Computed values

harmonic transition-state theory on r2SCAN+rVV10//rev-vdW-DF2 run on the reaction CH3CHC* → CH2CHC* + H* on Mo/N-terminated β-Mo2N(001) (remark: the same calculation in rev-vdW-DF2 missed its lab check on barriers) finished: log10(kf/s⁻¹) at 200 °C = 5.4, log10(kf/s⁻¹) at 300 °C = 6.7, log10(kf/s⁻¹) at 400 °C = 7.6
harmonic transition-state theory on optB88-vdW//rev-vdW-DF2 run on reaction NiCp(NO)* → Ni(Cp)* + NO* on Si-terminated NiSi2(111) (remark: the same calculation in rev-vdW-DF2 missed its lab check on barriers) finished: log10(kf/s⁻¹) at 200 °C = 7.6, log10(kf/s⁻¹) at 300 °C = 8.6, log10(kf/s⁻¹) at 400 °C = 9.3, log10 of the reactive sticking coefficient at 300 °C = 0.0
harmonic transition-state theory on r2SCAN+rVV10//rev-vdW-DF2 run on CHNH₂* dissociation into NH₂* and CH* on Mo(321) (remark: the same calculation in rev-vdW-DF2 missed its lab check on barriers) finished: log10(kf/s⁻¹) at 200 °C = 8.2, log10(kf/s⁻¹) at 300 °C = 9.1, log10(kf/s⁻¹) at 400 °C = 9.7, 300 °C reverse rate constant per site at unit coverages, log10(k/s⁻¹) = -8.1
harmonic transition-state theory on r2SCAN+rVV10//rev-vdW-DF2 run on reaction Rh(MeCp)(chd)* + O* → Rh(cyclo[CH2CHCHCHCHCH])(MeCp)* + OH* on Rh(111), chd: 1,3-cyclohexadiene (remark: the same calculation in rev-vdW-DF2 missed its lab check on barriers; the slab's lower magnetic state isn't used) finished: log10 of the forward rate constant in s⁻¹ at 200 °C, per site at unit coverages = -0.4, log10 of the forward rate constant in s⁻¹ at 300 °C, per site at unit coverages = 1.9, log10 of the forward rate constant in s⁻¹ at 400 °C, per site at unit coverages = 3.5, 300 °C reverse rate constant per site at unit coverages, log10(k/s⁻¹) = -18.3
harmonic transition-state theory on RPBE//rev-vdW-DF2 run on CH₃C(CH)NCHC* dissociation to CH₃C(CH)N* + CHC* on CoSi₂(111)-Si finished: log10(kf/s⁻¹) at 200 °C = 0.8, log10(kf/s⁻¹) at 300 °C = 3.2, log10(kf/s⁻¹) at 400 °C = 4.9, 300 °C reverse rate constant per site at unit coverages, log10(k/s⁻¹) = 4.8
harmonic transition-state theory on RPBE//rev-vdW-DF2 run on dissociation of adsorbed N₂ into 2 adsorbed N atoms on Ir(211) (remark: a much lower path may exist) finished: log10(kf/s⁻¹) at 200 °C = -9.5, log10(kf/s⁻¹) at 300 °C = -5.9, log10(kf/s⁻¹) at 400 °C = -3.3, 300 °C reverse rate constant per site at unit coverages, log10(k/s⁻¹) = -5.5, log10 of the reactive sticking coefficient at 300 °C = -16.1
harmonic transition-state theory on rev-vdW-DF2 run on HN(CH₃)₂(a) → N(CH₃)₂(a) + H(a) on the Si-terminated (112) face of the tetragonal polymorph of MoSi₂ (remark: this method missed its lab check on barriers) finished: log10(kf/s⁻¹) at 200 °C = 4.5, log10(kf/s⁻¹) at 300 °C = 6.0, log10(kf/s⁻¹) at 400 °C = 7.1, 300 °C reverse rate constant per site at unit coverages, log10(k/s⁻¹) = 0.9, log10 of the reactive sticking coefficient at 300 °C = -0.1
harmonic transition-state theory on optB88-vdW//rev-vdW-DF2 run on Cl abstraction from SiClN(C(CH₃)(NCH(CH₃)₂))(CH(CH₃)₂)* by the Ni-terminated δ-Ni₂Si(100) surface (axes b < a < c) to form SiN(C(CH₃)(NCH(CH₃)₂))(CH(CH₃)₂)* + Cl* (remark: the same calculation in rev-vdW-DF2 missed its lab check on barriers) finished: log10(kf/s⁻¹) at 200 °C = 8.6, log10(kf/s⁻¹) at 300 °C = 9.3, log10(kf/s⁻¹) at 400 °C = 9.8
harmonic transition-state theory on optB88-vdW//rev-vdW-DF2 run on the reaction CH2NH* → CH2* + NH* on Al/Rh-terminated RhAl(110) (remark: the same calculation in rev-vdW-DF2 missed its lab check on barriers) finished: log10(kf/s⁻¹) at 200 °C = 4.0, log10(kf/s⁻¹) at 300 °C = 5.6, log10(kf/s⁻¹) at 400 °C = 6.8, 300 °C reverse rate constant per site at unit coverages, log10(k/s⁻¹) = 4.1, log10 of the reactive sticking coefficient at 300 °C = -1.0
harmonic transition-state theory on optB88-vdW//rev-vdW-DF2 run on CH₃CH(CH₃)NCCH₂(a) → CH₃CH(CH₃)N(a) + CH₂C(a), NiAl(110), Al/Ni termination (remark: the same calculation in rev-vdW-DF2 missed its lab check on barriers) finished: log10(kf/s⁻¹) at 200 °C = 2.3, log10(kf/s⁻¹) at 300 °C = 4.1, log10(kf/s⁻¹) at 400 °C = 5.4, 300 °C reverse rate constant per site at unit coverages, log10(k/s⁻¹) = 1.1, log10 of the reactive sticking coefficient at 300 °C = -0.1
harmonic transition-state theory on r2SCAN+rVV10//rev-vdW-DF2 run on H atom transfer from adsorbed CH₃C(C)CH₂ to the Al-terminated Al₃Ta(110) surface, leaving CH₂C(C)CH₂* (remark: the same calculation in rev-vdW-DF2 missed its lab check on barriers) finished: log10(kf/s⁻¹) at 200 °C = -1.3, log10(kf/s⁻¹) at 300 °C = 1.2, log10(kf/s⁻¹) at 400 °C = 3.0, 300 °C reverse rate constant per site at unit coverages, log10(k/s⁻¹) = 5.1
harmonic transition-state theory on optB88-vdW//rev-vdW-DF2 run on the reaction NbF5* + SiI3* → NbF4* + SiFI3* on Si-terminated NbSi2(10-12) (remark: the same calculation in rev-vdW-DF2 missed its lab check on barriers; further bonds break past the saddle) finished: log10 of the forward rate constant in s⁻¹ at 200 °C, per site at unit coverages = 6.8, log10 of the forward rate constant in s⁻¹ at 300 °C, per site at unit coverages = 7.7, log10 of the forward rate constant in s⁻¹ at 400 °C, per site at unit coverages = 8.3, 300 °C reverse rate constant per site at unit coverages, log10(k/s⁻¹) = 8.6
harmonic transition-state theory on rev-vdW-DF2 run on SiCl₂* → SiCl* + Cl* on Ni/Si-terminated NiSi(111) (remark: this method missed its lab check on barriers) finished: log10(kf/s⁻¹) at 200 °C = 8.6, log10(kf/s⁻¹) at 300 °C = 9.2, log10(kf/s⁻¹) at 400 °C = 9.7, 300 °C reverse rate constant per site at unit coverages, log10(k/s⁻¹) = 1.9, log10 of the reactive sticking coefficient at 300 °C = 0.0
harmonic transition-state theory on r2SCAN+rVV10//rev-vdW-DF2 run on reaction SiH3I* → SiH2I* + H* on Si-terminated ZrSi2(021) (axes c < a < b) (remark: the same calculation in rev-vdW-DF2 missed its lab check on barriers) finished: log10(kf/s⁻¹) at 200 °C = 10.9, log10(kf/s⁻¹) at 300 °C = 11.3, log10(kf/s⁻¹) at 400 °C = 11.5, 300 °C reverse rate constant per site at unit coverages, log10(k/s⁻¹) = -1.1, log10 of the reactive sticking coefficient at 300 °C = -0.6
harmonic transition-state theory on rev-vdW-DF2 run on reaction SiF* → F* + Si* on Si-terminated MnP-type RhSi(011) (axes b < a < c) (remark: this method missed its lab check on barriers) finished: log10(kf/s⁻¹) at 200 °C = 6.1, log10(kf/s⁻¹) at 300 °C = 7.3, log10(kf/s⁻¹) at 400 °C = 8.1, 300 °C reverse rate constant per site at unit coverages, log10(k/s⁻¹) = 4.5
harmonic transition-state theory on r2SCAN+rVV10//rev-vdW-DF2 run on Ti(NH₂)I₃* + H* → Ti(NH₂)I₂* + HI* step on the (100) surface of TiN with mixed N/Ti termination (remark: the same calculation in rev-vdW-DF2 missed its lab check on barriers; only an estimate, as no saddle converged) finished: log10 of the forward rate constant in s⁻¹ at 200 °C, per site at unit coverages = -9.0, log10 of the forward rate constant in s⁻¹ at 300 °C, per site at unit coverages = -5.0, log10 of the forward rate constant in s⁻¹ at 400 °C, per site at unit coverages = -2.2, 300 °C reverse rate constant per site at unit coverages, log10(k/s⁻¹) = 13.0
harmonic transition-state theory on rev-vdW-DF2 run on reaction cyclo[C(C(C)(CH))CHCHC(CH2)CHCH]* → cyclo[C(CC)CHCHC(CH2)CHCH]* + CH* on Ru(0001) (remark: this method missed its lab check on barriers) finished: log10(kf/s⁻¹) at 200 °C = 4.3, log10(kf/s⁻¹) at 300 °C = 5.9, log10(kf/s⁻¹) at 400 °C = 7.0, 300 °C reverse rate constant per site at unit coverages, log10(k/s⁻¹) = 3.0
harmonic transition-state theory on optB88-vdW//rev-vdW-DF2 run on reaction TiI₄* + SiH₃* → TiI₃* + SiH₃I* on the Si-terminated C54-TiSi₂(111) surface (remark: the same calculation in rev-vdW-DF2 missed its lab check on barriers) finished: log10 of the forward rate constant in s⁻¹ at 200 °C, per site at unit coverages = 7.6, log10 of the forward rate constant in s⁻¹ at 300 °C, per site at unit coverages = 8.4, log10 of the forward rate constant in s⁻¹ at 400 °C, per site at unit coverages = 8.9
harmonic transition-state theory on r2SCAN+rVV10//rev-vdW-DF2 run on surface reaction cyclo[C(CH₂CH₃)(SiCl₃)CHCHCHCH](ads) → EtCp(ads) + SiCl₃(ads) on Ru/Si-terminated RuSi(110) (CsCl structure) (remark: the same calculation in rev-vdW-DF2 missed its lab check on barriers; a much lower path may exist) finished: log10(kf/s⁻¹) at 200 °C = -1.0, log10(kf/s⁻¹) at 300 °C = 1.7, log10(kf/s⁻¹) at 400 °C = 3.5, 300 °C reverse rate constant per site at unit coverages, log10(k/s⁻¹) = -12.4, log10 of the reactive sticking coefficient at 300 °C = -8.6
harmonic transition-state theory on rev-vdW-DF2 run on reaction AlH2(MeCp)* → AlH2* + (MeCp)* on Al/Sc-terminated Al3Sc(111) (remark: this method missed its lab check on barriers; DFT didn't follow the whole path) finished: log10(kf/s⁻¹) at 200 °C = 10.4, log10(kf/s⁻¹) at 300 °C = 10.8, log10(kf/s⁻¹) at 400 °C = 11.1, 300 °C reverse rate constant per site at unit coverages, log10(k/s⁻¹) = 3.1, log10 of the reactive sticking coefficient at 300 °C = 0.0
harmonic transition-state theory on RPBE//rev-vdW-DF2 run on reaction (MeCp)* → cyclo[C(CH2)CHCHCHCH]* + H* on Pt(111) finished: log10(kf/s⁻¹) at 200 °C = 4.6, log10(kf/s⁻¹) at 300 °C = 6.1, log10(kf/s⁻¹) at 400 °C = 7.2, 300 °C reverse rate constant per site at unit coverages, log10(k/s⁻¹) = 4.1
harmonic transition-state theory on r2SCAN+rVV10//rev-vdW-DF2 run on reaction Ir(Cp)* + H* → Ir* + CpH* on Al/Ir-terminated IrAl(110) (remark: the same calculation in rev-vdW-DF2 missed its lab check on barriers; only an estimate, as no saddle converged) finished: log10 of the forward rate constant in s⁻¹ at 200 °C, per site at unit coverages = -21.2, log10 of the forward rate constant in s⁻¹ at 300 °C, per site at unit coverages = -15.7, log10 of the forward rate constant in s⁻¹ at 400 °C, per site at unit coverages = -11.8, 300 °C reverse rate constant per site at unit coverages, log10(k/s⁻¹) = -4.6
harmonic transition-state theory on RPBE//rev-vdW-DF2 run on H atom transfer from adsorbed CH₃NH to the Si-terminated TaSi₂(10-12) surface, leaving CH₃N* finished: log10(kf/s⁻¹) at 200 °C = 2.4, log10(kf/s⁻¹) at 300 °C = 4.4, log10(kf/s⁻¹) at 400 °C = 5.8, 300 °C reverse rate constant per site at unit coverages, log10(k/s⁻¹) = 3.5
harmonic transition-state theory on r2SCAN+rVV10//rev-vdW-DF2 run on SiI₃CH₃* dissociation into CH₃* and SiI₃* on Cu(111) (remark: the same calculation in rev-vdW-DF2 missed its lab check on barriers; the path may rise further; only an estimate, as no saddle converged; further bonds break past the saddle) finished: log10(kf/s⁻¹) at 200 °C = 11.4, log10(kf/s⁻¹) at 300 °C = 11.6, log10(kf/s⁻¹) at 400 °C = 11.6, 300 °C reverse rate constant per site at unit coverages, log10(k/s⁻¹) = 8.2, log10 of the reactive sticking coefficient at 300 °C = 0.0
harmonic transition-state theory on optB88-vdW//rev-vdW-DF2 run on CH₃CHCH₃* → CH₃CCH₃* + H* on Co/Si-terminated CoSi(100) (remark: the same calculation in rev-vdW-DF2 missed its lab check on barriers) finished: log10(kf/s⁻¹) at 200 °C = 8.4, log10(kf/s⁻¹) at 300 °C = 9.2, log10(kf/s⁻¹) at 400 °C = 9.8, 300 °C reverse rate constant per site at unit coverages, log10(k/s⁻¹) = 11.9
harmonic transition-state theory on rev-vdW-DF2 run on reaction Pt(CH3)2(cod)* → Pt(CH3)2* + cod* on Si-terminated PtSi(011) (axes b < a < c), cod: 1,5-cyclooctadiene (remark: this method missed its lab check on barriers; it probably has a faster way to split; DFT didn't follow the whole path; the saddle is mainly another motion than the bond's breaking) finished: log10(kf/s⁻¹) at 200 °C = 3.6, log10(kf/s⁻¹) at 300 °C = 5.5, log10(kf/s⁻¹) at 400 °C = 6.8, log10 of the reactive sticking coefficient at 300 °C = 0.0
harmonic transition-state theory on optB88-vdW//rev-vdW-DF2 run on the reaction PH2* → PH* + H* on Al-terminated θ-CuAl2(001) (remark: the same calculation in rev-vdW-DF2 missed its lab check on barriers) finished: log10(kf/s⁻¹) at 200 °C = 8.9, log10(kf/s⁻¹) at 300 °C = 9.6, log10(kf/s⁻¹) at 400 °C = 10.1, 300 °C reverse rate constant per site at unit coverages, log10(k/s⁻¹) = 5.0